DFT results

amorphous Sc0.7Si0.3O1.65 on GaN | r2SCAN with hybrid band edges (remark: a learned potential made the glass; this method failed a lab check: barrier for electrons) | conduction band offset (barrier for electrons): 2.76 eV
AlF3(0001) (R-3c)/WS2(0001) (P63/mmc) interface | r2SCAN+rVV10 | shortest interfacial contact distance: 2.93 Å | interfacial dipole energy: -0.0602 eV
Pd on amorphous HfSiO4 | r2SCAN (remark: a learned potential made the glass) | separated-electrode WF: 4.91 eV | work per unit area to separate the interface without relaxation: 0.776 J/m2
ZrNiGe [Pnma, no. 62] | r2SCAN | K_0: 163 GPa
SrZrO3/LaScO3 heterojunction grown on SrZrO3(001) | a dielectric-dependent hybrid + SOC | valence band discontinuity ΔE_v (positive if higher in SrZrO3): -0.545 eV | computed bandgap of SrZrO3: 5.93 eV | computed bandgap of LaScO3: 6.09 eV
Ti3Zr in contact with SiO2 | r2SCAN with HSE06 band edges (remark: a learned potential made the glass; doubtful) | Schottky barrier height for holes: 5.48 eV
FeSbTe [P21/c, no. 14] | r2SCAN | computed bandgap energy: 0.70 eV
monolayer HfSeS stacked on monolayer SnSe2 | r2SCAN+rVV10 with HSE06 band edges | conduction band discontinuity ΔE_c (positive if higher in HfSeS): 0.327 eV
Fd-3m YPt2(111) on P-3m1 SrZn2P2(0001) | r2SCAN+rVV10 (remark: this method failed a lab check: work of separation) | work of separation: 2.28 J/m2
InTe(110) (Fm-3m)/Ba2TiO4(10-1) (P21/c) interface | r2SCAN+rVV10 with HSE06 band edges (remark: this method failed a lab check: a barrier's change between two metals on one substrate) | Schottky barrier height for electrons: 2.53 eV | Schottky barrier height for holes: 3.24 eV
W2B(001) (I4/mcm)/K2MgH4(001) (I4/mmm) interface | r2SCAN+rVV10 with HSE06 band edges (remark: this method failed a lab check: a barrier's change between two metals on one substrate) | Schottky barrier height for electrons: 1.23 eV | Schottky barrier height for holes: 3.37 eV
GaAs(110) (F-43m)/Si3N4(10-10) (P63/m) interface, lattice match 2 | r2SCAN+rVV10 | work of separation: 1.62 J/m2 | shortest interfacial contact distance: 1.92 Å | interfacial dipole energy: -1.29 eV
Sr(111)/TaN-ended ε-Fe2N-structured Ta2N(−12−11) stack | r2SCAN+rVV10 | work of separation: 1.72 J/m2 | interface spacing: 2.78 Å
InxGa1−xAs (x = 0.5)/In0.3125Al0.25Ga0.4375As heterojunction grown on InP(001) | HSE06 + SOC | conduction band discontinuity ΔE_c (positive if higher in In0.3125Al0.25Ga0.4375As): 0.301 eV | valence band discontinuity ΔE_v (positive if higher in In0.5Ga0.5As): 0.0613 eV | computed bandgap of In0.5Ga0.5As: 0.652 eV | computed bandgap of In0.3125Al0.25Ga0.4375As: 1.01 eV
MnNi2(0 3 1) surface [Immm, no. 71] | r2SCAN | γ_surf: 2.08 J/m2
ReZr in contact with Al2O3 | r2SCAN (remark: a learned potential made the glass; this method failed a lab check: effective work function on HfO₂) | Φ_m,eff: 3.66 eV
TiAl(001) (P4/mmm)/CaF2(111) (Fm-3m) interface | r2SCAN+rVV10 with HSE06 band edges (remark: this method failed a lab check: a barrier's change between two metals on one substrate) | Schottky barrier height for electrons: 2.01 eV | Schottky barrier height for holes: 7.49 eV
monolayer WSe2 stacked on monolayer HfS2 | HSE06 with r2SCAN's spin-orbit shift | computed bandgap of HfS2: 2.01 eV | computed bandgap of WSe2: 1.72 eV
Hf3Rh2C2 [I4/mmm] | r2SCAN | mass density: 12.83 g/cm3 | energy relative to the most stable decomposition products: 34 meV per atom | E_coh: 7.43 eV/atom | density of states at the Fermi level: 0.19 per eV per atom
Bi4Se3(0001) (R-3m)/CdSe(10-10) (P63mc) interface | r2SCAN+rVV10 | shortest interfacial contact distance: 3.22 Å | interfacial dipole energy: -0.756 eV
Sn(101) (I41/amd)/RbLuO2(0001) (R-3m) interface | r2SCAN+rVV10 | shortest interfacial contact distance: 3.83 Å | interfacial dipole energy: 2.64 eV
Co(111) (Fm-3m)/V3B4(001) (Immm) interface | r2SCAN+rVV10 | shortest interfacial contact distance: 2.36 Å | V_CPD: 1.07 eV
Pr2O3(0001) (P-3m1)/Ca4Bi2O(001) (I4/mmm) interface | r2SCAN+rVV10 | work of separation: 1.04 J/m2 | shortest interfacial contact distance: 2.19 Å | interfacial dipole energy: -0.313 eV
CaSnO3(010) (Pnma)/Hg2GeSe4(001) (I-4) heterostructure | r2SCAN+rVV10 with HSE06 band edges | valence band discontinuity ΔE_v (positive if higher in CaSnO3): -1.33 eV | conduction band discontinuity ΔE_c (positive if higher in CaSnO3): 1.76 eV
BaMoO3(110) (Pm-3m)/InP(110) (F-43m) interface | r2SCAN+rVV10 with HSE06 band edges (remark: this method failed a lab check: a barrier's change between two metals on one substrate) | Schottky barrier height for electrons: -0.0612 eV | Schottky barrier height for holes: 1.44 eV
YNi2(111) (Fd-3m)/Cr2O3(0001) (R-3c) interface | r2SCAN+rVV10 with HSE06 band edges (remark: this method failed a lab check: a barrier's change between two metals on one substrate) | Schottky barrier height for electrons: 1.68 eV | Schottky barrier height for holes: 2.86 eV
Te2SO7(110) (Pmn21)/AgScSe2(10-12) (P-3m1) interface | r2SCAN+rVV10 | work of separation: 0.602 J/m2 | shortest interfacial contact distance: 2.01 Å | interfacial dipole energy: 0.164 eV
Gd3Ga5O12(110) (Ia-3d)/ZnTe(110) (F-43m) heterostructure | r2SCAN+rVV10 with HSE06 band edges (remark: 4f levels left out) | valence band discontinuity ΔE_v (positive if higher in Gd3Ga5O12): -1.97 eV | conduction band discontinuity ΔE_c (positive if higher in Gd3Ga5O12): 1.20 eV
Au(100) (Fm-3m)/Ba2PCl(10-14) (R-3m) interface | r2SCAN+rVV10 | shortest interfacial contact distance: 2.53 Å | interfacial dipole energy: 2.75 eV
InP(110) (F-43m)/SrZrN2(10-14) (R-3m) interface | r2SCAN+rVV10 | work of separation: 0.723 J/m2 | shortest interfacial contact distance: 2.20 Å | interfacial dipole energy: 1.72 eV
P63/mmc Be(0001) on P-4m2 Si3Ge(112) [diamond structure (110)] | r2SCAN+rVV10 | shortest interfacial contact distance: 2.29 Å | interfacial dipole energy: 0.844 eV
MgBr2(0001) (P-3m1)/Si(111) (Fd-3m) interface, lattice match 2 | r2SCAN+rVV10 | shortest interfacial contact distance: 3.60 Å